DFT results

[HSE] polar orthorhombic hafnium oxide [Pca2₁], Ta dopant on a Hf site, net spin 0 μB at charge +1 and 1 μB at charge 0 (remark: from an extrapolated curve; such barriers missed their lab check, and real ones can be far lower): classical activation energy for electron capture at charge +1, from the CC diagram = 0.09 eV